DFT results

Formula, Symmetry, Case, Method, Remark, Result
MoS2 (moly disulfide), -, free-standing 2D crystal, MACE-MPA-0+D3(BJ) (machine-learned potential), -, wavenumber of the lowest-lying optical phonon at the Brillouin zone centre (negative if imaginary) 259.6 cm⁻¹
rhombohedral Al2Ga2In3P7, "R3m, No. 160", -, PET-OMat-S (machine-learned potential), -, wavenumber of the lowest-lying optical phonon at the Brillouin zone centre (negative if imaginary) 35.17 cm⁻¹
hexagonal Na6SbBi, "P-6m2, No. 187", -, DFT-LDA, doubtful, wavenumber of the lowest-lying optical phonon at the Brillouin zone centre (negative if imaginary) 48.05 cm⁻¹
tetragonal Li2CaGeO4 (lithium calcium germanate), "I-42m, No. 121", -1% equibiaxial strain in (001), GGA-PBEsol, -, wavenumber of the lowest-lying optical phonon at the Brillouin zone centre (negative if imaginary) 180.7 cm⁻¹; mean clamped-ion dielectric constant 3.363
ZrGa3, I4/mmm, -, GGA-PBE, doubtful, wavenumber of the lowest-lying optical phonon at the Brillouin zone centre (negative if imaginary) 54.80 cm⁻¹
rock-salt scandium(III) nitride, "Fm-3m, No. 225", uniaxial [001] strain of +0.5%, GGA-PBEsol, -, wavenumber of the lowest-lying optical phonon at the Brillouin zone centre (negative if imaginary) 286.4 cm⁻¹
hexagonal ZrN (zirconium(III) nitride), "P6_3/mmc, No. 194", -, r2SCAN meta-GGA, -, wavenumber of the lowest-lying optical phonon at the Brillouin zone centre (negative if imaginary) 129.5 cm⁻¹
hexagonal close-packed elemental lithium, -, uniaxial [11-20] strain of -1%, MEAM (force field), -, wavenumber of the lowest-lying optical phonon at the Brillouin zone centre (negative if imaginary) 123.6 cm⁻¹
orthorhombic AsNbO4, "Cmcm, No. 63", -, CHGNet 0.3.0 (machine-learned potential), -, wavenumber of the lowest-lying optical phonon at the Brillouin zone centre (negative if imaginary) -172.9 cm⁻¹
2H-tungsten(IV) selenide, -, "under biaxial strain of -3.6% in the (0001) plane, other dimensions fixed", PBE+D3(BJ), -, wavenumber of the lowest-lying optical phonon at the Brillouin zone centre (negative if imaginary) 31.59 cm⁻¹
trigonal Cd3HgS2Se2, "P3m1, No. 156", +3% equibiaxial strain in (0001), Stillinger-Weber (force field), -, wavenumber of the lowest-lying optical phonon at the Brillouin zone centre (negative if imaginary) 45.91 cm⁻¹
monoclinic PdPt2IrSi4, "Pm, No. 6", -, MACE-MPA-0 (machine-learned potential), -, wavenumber of the lowest-lying optical phonon at the Brillouin zone centre (negative if imaginary) 50.40 cm⁻¹